DFT results

## Ca2 Li2 O13 Si5 (P-1, #2)
r²SCAN results
E_form: -3.06 eV atom⁻¹

## Cl13 Fr2 (P-1, #2)
r²SCAN+rVV10 results
E_form: -0.71 eV atom⁻¹

## Ge1 La2 Pd6 (R-3m, #166)
r²SCAN results
E_form: -0.85 eV atom⁻¹

## Ni3 Pt2 Rh1 (P4/mmm, #123)
r²SCAN results
E_form: -0.07 eV atom⁻¹

## Ce2Fe17N3 (R-3m)
r²SCAN results
E_form: -0.26 eV atom⁻¹

## B2 Ir2 Sm1 (Fddd, #70)
r²SCAN results
E_form: -0.85 eV atom⁻¹

## NaNi3O6 (C2/m)
r²SCAN+U results
E_form: -1.04 eV atom⁻¹

## Au1 Pt2 Zn7 (P3m1, #156)
r²SCAN results
E_form: -0.31 eV atom⁻¹

## Ag1 Br1 Te1 (P2_1/m, #11)
r²SCAN+rVV10 results
E_form: -0.27 eV atom⁻¹

## Ag1 Ga12 Zn6 (R-3, #148)
r²SCAN results
E_form: 0.07 eV atom⁻¹

## La1 Na1 S4 Sr2 (P2/m, #10)
r²SCAN+rVV10 results
E_form: -2.29 eV atom⁻¹

## S2 Zr1 (P2_1/m, #11)
r²SCAN results
E_form: -1.77 eV atom⁻¹
experiment: S2 Zr1 (P-3m1): formation enthalpy -135.3 kcal/mol, or -1.956 eV/atom (298 K)

## BaPtPb3 (I4mm)
r²SCAN results
E_form: -0.58 eV atom⁻¹

## Cs4AgI3 (Cmmm)
r²SCAN+rVV10 results
E_form: -1.26 eV atom⁻¹

## Ga5 Ir1 Sr1 (P4/mmm, #123)
r²SCAN results
E_form: -0.40 eV atom⁻¹

## Zn2PtO4 (Imma)
r²SCAN results
E_form: -1.22 eV atom⁻¹

## Ag1 Pd1 Sc1 Y1 (F-43m, #216)
r²SCAN results
E_form: -0.56 eV atom⁻¹

## La3 O8 Pu1 Rb3 (R-3m, #166)
r²SCAN+U results
E_form: -3.02 eV atom⁻¹

## Sc3ZrRu (C2/m)
r²SCAN results
E_form: -0.28 eV atom⁻¹

## Al9 Pt2 Sr1 (I4_1/amd, #141)
r²SCAN results
E_form: -0.55 eV atom⁻¹

## Ga2 In1 Ni3 (P6/mmm, #191)
r²SCAN results
E_form: -0.34 eV atom⁻¹

## Ge2 In1 Pt2 Rh1 Y3 (Amm2, #38)
r²SCAN results
E_form: -1.09 eV atom⁻¹

## Hf (Fm-3m, #225)
r²SCAN results
E_form: 0.09 eV atom⁻¹

## LaYGe3 (Cmcm)
r²SCAN results
E_form: -0.82 eV atom⁻¹